Sr2WO5 in Pnma, #62 by DFT-r2SCAN → B/G 1.78, longitudinal sound velocity 5.20 km/s, sound velocity vT (shear mode) 2.95 km/s, Debye sound velocity vD 3.28 km/s, Debye characteristic temperature 408 K, minimal lattice thermal conductivity (k_min) 1.1 W m⁻¹ K⁻¹
La3SeS3 in R-3, #148 by r2SCAN+rVV10 (remark: metallic, and in good metals electrons carry most of the heat) → B/G 2.15, longitudinal sound velocity 4.69 km/s, sound velocity vT (shear mode) 2.51 km/s, Debye sound velocity vD 2.81 km/s, Debye characteristic temperature 277 K, minimal lattice thermal conductivity (k_min) 0.59 W m⁻¹ K⁻¹
GaAlTeO6 in P42nm by DFT-r2SCAN → B/G 1.71, longitudinal sound velocity 8.16 km/s, sound velocity vT (shear mode) 4.68 km/s, Debye sound velocity vD 5.20 km/s, Debye characteristic temperature 718 K, minimal lattice thermal conductivity (k_min) 2.1 W m⁻¹ K⁻¹
Ti8V2Fe in C2/m by DFT-r2SCAN (remark: metallic, and in good metals electrons carry most of the heat) → B/G 2.35, longitudinal sound velocity 5.76 km/s, sound velocity vT (shear mode) 3.00 km/s, Debye sound velocity vD 3.36 km/s, Debye characteristic temperature 394 K, minimal lattice thermal conductivity (k_min) 1.0 W m⁻¹ K⁻¹
Cr2TiSe6 in C2/m, #12 by r2SCAN+rVV10 (remark: metallic, and in good metals electrons carry most of the heat) → B/G 2.77, longitudinal sound velocity 3.30 km/s, sound velocity vT (shear mode) 1.63 km/s, Debye sound velocity vD 1.83 km/s, Debye characteristic temperature 196 K, minimal lattice thermal conductivity (k_min) 0.47 W m⁻¹ K⁻¹
NiSeO3 in Pnma, #62 by r2SCAN+U → B/G 1.76, longitudinal sound velocity 6.01 km/s, sound velocity vT (shear mode) 3.42 km/s, Debye sound velocity vD 3.80 km/s, Debye characteristic temperature 508 K, minimal lattice thermal conductivity (k_min) 1.4 W m⁻¹ K⁻¹
Sc4NbN5 in Immm, #71 by DFT-r2SCAN (remark: metallic, and in good metals electrons carry most of the heat) → B/G 1.32, longitudinal sound velocity 9.64 km/s, sound velocity vT (shear mode) 5.92 km/s, Debye sound velocity vD 6.53 km/s, Debye characteristic temperature 871 K, minimal lattice thermal conductivity (k_min) 2.4 W m⁻¹ K⁻¹
YCoSn2 in Cmcm, #63 by DFT-r2SCAN (remark: metallic, and in good metals electrons carry most of the heat) → B/G 1.98, longitudinal sound velocity 4.33 km/s, sound velocity vT (shear mode) 2.38 km/s, Debye sound velocity vD 2.65 km/s, Debye characteristic temperature 287 K, minimal lattice thermal conductivity (k_min) 0.67 W m⁻¹ K⁻¹
VRh4Zn2Ga in P4/mmm, #123 by DFT-r2SCAN (remark: metallic, and in good metals electrons carry most of the heat) → B/G 2.67, longitudinal sound velocity 5.65 km/s, sound velocity vT (shear mode) 2.82 km/s, Debye sound velocity vD 3.17 km/s, Debye characteristic temperature 398 K, minimal lattice thermal conductivity (k_min) 1.1 W m⁻¹ K⁻¹
Sr3Ni in Cmcm, #63 by r2SCAN+rVV10 (remark: metallic, and in good metals electrons carry most of the heat) → B/G 2.01, longitudinal sound velocity 2.95 km/s, sound velocity vT (shear mode) 1.61 km/s, Debye sound velocity vD 1.80 km/s, Debye characteristic temperature 160 K, minimal lattice thermal conductivity (k_min) 0.31 W m⁻¹ K⁻¹
PdTl2 in I4/mcm, #140 by DFT-r2SCAN (remark: metallic, and in good metals electrons carry most of the heat) → B/G 3.89, longitudinal sound velocity 2.64 km/s, sound velocity vT (shear mode) 1.15 km/s, Debye sound velocity vD 1.30 km/s, Debye characteristic temperature 137 K, minimal lattice thermal conductivity (k_min) 0.34 W m⁻¹ K⁻¹
CrTa2S6 in C2/m, #12 by r2SCAN+rVV10 → B/G 1.69, longitudinal sound velocity 3.63 km/s, sound velocity vT (shear mode) 2.09 km/s, Debye sound velocity vD 2.32 km/s, Debye characteristic temperature 255 K, minimal lattice thermal conductivity (k_min) 0.59 W m⁻¹ K⁻¹
Sc3Zr3MnSb2 in P-62m by DFT-r2SCAN (remark: metallic, and in good metals electrons carry most of the heat) → B/G 2.02, longitudinal sound velocity 4.74 km/s, sound velocity vT (shear mode) 2.59 km/s, Debye sound velocity vD 2.89 km/s, Debye characteristic temperature 304 K, minimal lattice thermal conductivity (k_min) 0.69 W m⁻¹ K⁻¹
Y4FeGa12 in Im-3m, #229 by DFT-r2SCAN (remark: metallic, and in good metals electrons carry most of the heat) → B/G 1.52, longitudinal sound velocity 4.83 km/s, sound velocity vT (shear mode) 2.86 km/s, Debye sound velocity vD 3.17 km/s, Debye characteristic temperature 357 K, minimal lattice thermal conductivity (k_min) 0.84 W m⁻¹ K⁻¹
Y2CoSi2 in C2/m, #12 by DFT-r2SCAN (remark: metallic, and in good metals electrons carry most of the heat) → B/G 1.42, longitudinal sound velocity 6.10 km/s, sound velocity vT (shear mode) 3.67 km/s, Debye sound velocity vD 4.06 km/s, Debye characteristic temperature 454 K, minimal lattice thermal conductivity (k_min) 1.1 W m⁻¹ K⁻¹
Ca3La3(BO3)5 in P6_3mc, #186 by DFT-r2SCAN → B/G 1.99, longitudinal sound velocity 6.70 km/s, sound velocity vT (shear mode) 3.67 km/s, Debye sound velocity vD 4.10 km/s, Debye characteristic temperature 536 K, minimal lattice thermal conductivity (k_min) 1.5 W m⁻¹ K⁻¹
α-Li4Zn(PO4)2 by DFT-r2SCAN → B/G 1.76, longitudinal sound velocity 6.28 km/s, sound velocity vT (shear mode) 3.57 km/s, Debye sound velocity vD 3.97 km/s, Debye characteristic temperature 535 K, minimal lattice thermal conductivity (k_min) 1.5 W m⁻¹ K⁻¹
YScPTe in R3m, #160 by DFT-r2SCAN (remark: metallic, and in good metals electrons carry most of the heat) → B/G 1.49, longitudinal sound velocity 5.45 km/s, sound velocity vT (shear mode) 3.25 km/s, Debye sound velocity vD 3.59 km/s, Debye characteristic temperature 371 K, minimal lattice thermal conductivity (k_min) 0.80 W m⁻¹ K⁻¹
SnP2O7 in P-1, #2 by DFT-r2SCAN → B/G 1.44, longitudinal sound velocity 4.86 km/s, sound velocity vT (shear mode) 2.92 km/s, Debye sound velocity vD 3.23 km/s, Debye characteristic temperature 403 K, minimal lattice thermal conductivity (k_min) 1.0 W m⁻¹ K⁻¹
LiBaSb in P6_3/mmc, #194 by r2SCAN+rVV10 → B/G 1.28, longitudinal sound velocity 3.84 km/s, sound velocity vT (shear mode) 2.37 km/s, Debye sound velocity vD 2.62 km/s, Debye characteristic temperature 246 K, minimal lattice thermal conductivity (k_min) 0.48 W m⁻¹ K⁻¹
Ca2InN2 in C2/m by DFT-r2SCAN (remark: metallic, and in good metals electrons carry most of the heat) → B/G 1.56, longitudinal sound velocity 5.65 km/s, sound velocity vT (shear mode) 3.32 km/s, Debye sound velocity vD 3.68 km/s, Debye characteristic temperature 423 K, minimal lattice thermal conductivity (k_min) 1.0 W m⁻¹ K⁻¹
Ti6IrIn in Pm-3, #200 by DFT-r2SCAN (remark: metallic, and in good metals electrons carry most of the heat) → B/G 3.98, longitudinal sound velocity 4.98 km/s, sound velocity vT (shear mode) 2.16 km/s, Debye sound velocity vD 2.44 km/s, Debye characteristic temperature 284 K, minimal lattice thermal conductivity (k_min) 0.79 W m⁻¹ K⁻¹
CuAgZn5 in P4/mmm, #123 by DFT-r2SCAN (remark: metallic, and in good metals electrons carry most of the heat) → B/G 2.68, longitudinal sound velocity 4.31 km/s, sound velocity vT (shear mode) 2.15 km/s, Debye sound velocity vD 2.41 km/s, Debye characteristic temperature 291 K, minimal lattice thermal conductivity (k_min) 0.79 W m⁻¹ K⁻¹
CoAuSb2 in P-3m1, #164 by DFT-r2SCAN (remark: metallic, and in good metals electrons carry most of the heat) → B/G 3.29, longitudinal sound velocity 3.62 km/s, sound velocity vT (shear mode) 1.68 km/s, Debye sound velocity vD 1.89 km/s, Debye characteristic temperature 208 K, minimal lattice thermal conductivity (k_min) 0.53 W m⁻¹ K⁻¹
CaYCu2 in Amm2, #38 by DFT-r2SCAN (remark: metallic, and in good metals electrons carry most of the heat) → B/G 3.23, longitudinal sound velocity 3.91 km/s, sound velocity vT (shear mode) 1.83 km/s, Debye sound velocity vD 2.06 km/s, Debye characteristic temperature 218 K, minimal lattice thermal conductivity (k_min) 0.53 W m⁻¹ K⁻¹
KLiMn2Si4O12 in C2/m, #12 by r2SCAN+U → B/G 2.47, longitudinal sound velocity 6.04 km/s, sound velocity vT (shear mode) 3.10 km/s, Debye sound velocity vD 3.47 km/s, Debye characteristic temperature 454 K, minimal lattice thermal conductivity (k_min) 1.3 W m⁻¹ K⁻¹
HfPdAl in P-62m by DFT-r2SCAN (remark: metallic, and in good metals electrons carry most of the heat) → B/G 2.21, longitudinal sound velocity 4.98 km/s, sound velocity vT (shear mode) 2.65 km/s, Debye sound velocity vD 2.96 km/s, Debye characteristic temperature 341 K, minimal lattice thermal conductivity (k_min) 0.85 W m⁻¹ K⁻¹
AgCoTe2 in R-3m, #166 by r2SCAN+rVV10 (remark: metallic, and in good metals electrons carry most of the heat) → B/G 4.48, longitudinal sound velocity 3.40 km/s, sound velocity vT (shear mode) 1.41 km/s, Debye sound velocity vD 1.59 km/s, Debye characteristic temperature 164 K, minimal lattice thermal conductivity (k_min) 0.41 W m⁻¹ K⁻¹
Sr12P5N2 in C2/m, #12 by r2SCAN+rVV10 (remark: metallic, and in good metals electrons carry most of the heat) → B/G 2.15, longitudinal sound velocity 4.28 km/s, sound velocity vT (shear mode) 2.29 km/s, Debye sound velocity vD 2.56 km/s, Debye characteristic temperature 242 K, minimal lattice thermal conductivity (k_min) 0.50 W m⁻¹ K⁻¹
Zr2Se3 in C2/c by DFT-r2SCAN (remark: metallic, and in good metals electrons carry most of the heat) → B/G 1.66, longitudinal sound velocity 4.87 km/s, sound velocity vT (shear mode) 2.81 km/s, Debye sound velocity vD 3.12 km/s, Debye characteristic temperature 326 K, minimal lattice thermal conductivity (k_min) 0.72 W m⁻¹ K⁻¹
Ca2RhGa2 in C2/m, #12 by DFT-r2SCAN (remark: metallic, and in good metals electrons carry most of the heat) → B/G 2.14, longitudinal sound velocity 4.36 km/s, sound velocity vT (shear mode) 2.34 km/s, Debye sound velocity vD 2.62 km/s, Debye characteristic temperature 277 K, minimal lattice thermal conductivity (k_min) 0.64 W m⁻¹ K⁻¹
chalcopyrite ZnSnN2 by DFT-r2SCAN → B/G 2.21, longitudinal sound velocity 6.10 km/s, sound velocity vT (shear mode) 3.24 km/s, Debye sound velocity vD 3.62 km/s, Debye characteristic temperature 453 K, minimal lattice thermal conductivity (k_min) 1.2 W m⁻¹ K⁻¹